DFT results

1. B8 barium oxide, (11-20) facet, 3.7 Å thin film: MACE-MPA-0 (machine-learned potential) specific surface energy 0.27 J m⁻²
2. Hf2AgAuCu8 (#115): PBEsol average volume per atom 13.4 Å3/atom
3. MgSn2As2 (#166), (11-20) facet, 4.0 Å thin film: HSE06 theoretical minimum direct band gap 0.397 eV
4. ordered Ga0.25Al0.75As0.5Sb0.5 (#156): LAK (remark: doubtful: it includes the strain energy of another functional's geometry) ΔHf -0.33 eV atom⁻¹
5. Hf5C4N, (100)-oriented film, around 11 Å thick, {310} surface in the parent cubic setting, substitutional Si on the outermost C sites: PBEsol average nearest-neighbor distance 2.222 Å, vertical height h between the lowest and highest atoms 11.55 Å, nearest-neighbour distance from a substitution site to the rest of the slab 2.498 Å
6. Pd2S3 (Pmmn): rVV10 lowest ω_opt(Γ) (< 0 if imaginary) 57.18 cm^-1
7. Nb12Ga6B5C (#162): revTPSS (remark: doubtful: it includes the strain energy of another functional's geometry) ΔHf -0.57 eV atom⁻¹
8. VIrAl2 (Fm-3m): r2SCAN DOS within ~0.2 eV of EF 0.406 states/eV per atom, mean magnitude of the group velocity on the Fermi surface 5.367 10⁵ m/s, near-EF spin polarization 44.78 %, largest local magnetic moment (spin contribution) 2.245 Bohr magnetons
9. MnSn4Te5 (I4): PET-OMat-S (machine-learned potential) (remark: not the ground state) ΔHf -0.25 eV atom⁻¹
10. ordered Ga0.5Al0.5Te0.375Se0.625 (#156), P incorporated on the Se sublattice (site 2 of 5), 1 out of 20: rVV10 (remark: doubtful: the moment doesn't fit the electron count, so bands are partly filled on this k-mesh) theoretical width of the largest electronic gap close to EF 0.367 eV, theoretical HOMO-LUMO gap 0.000 eV
11. SiN2 (Pa-3), Co substituting for Si, 1 in 16: SevenNet-l3i5 (machine-learned potential) ΔE_sub 3.30 eV
12. CoPdNi2 (#8), neutral Co-on-Pd antisite defect, periodic cell with 36 atoms: PBEsol DOS within ~0.4 eV of EF 1.236 states/eV per atom, near-EF spin polarization -64.93 %, largest local magnetic moment (spin contribution) 1.854 Bohr magnetons
13. SrPt3Si2 (#194), Ir incorporated on the Pt sublattice (7-fold site), 1 out of 18: r2SCAN ΔE_sub 0.42 eV
14. RuTlOCl4, neutral Ru vacancy in a sheet, 28-atom supercell, elemental reference states: LDA (remark: doubtful: it includes the strain energy of another functional's geometry) formation energy 5.73 eV
15. LaRh4Sn6 (#121), In incorporated on the Sn sublattice (site 1 of 2), 1 out of 18: r2SCAN DOS within ~0.4 eV of EF 0.371 states/eV per atom
16. Hg2Sb2O7 (Fd-3m), neutral Hg vacancy, 44-atom cell: PBEsol DOS within ~0.4 eV of EF 0.362 states/eV per atom